| crystal | system | method | remark | initial-state In 1s binding-energy shift (relative to its element's mean in the defect-free film) [eV] | initial-state In 1s binding-energy shift (relative to the same atom without the defect) [eV] |
|---|---|---|---|---|---|
| amorphous-phase InGaZnO4 | In atom (bonded to 5 O; 3.89 Å from the defect) at an O vacancy (charge +2; the missing O was bonded to 2 In and 1 Ga; nearest metals Ga at 2.1 Å, In at 2.5 Å, In at 2.5 Å, Ga at 2.6 Å and Ga at 3.3 Å) | r²SCAN | not checked against measurements; a learned potential made the glass; without the cell's charged background, about 0.2 eV higher per unit of positive charge; with the core hole its sign may differ | 0.12 | 0.02 |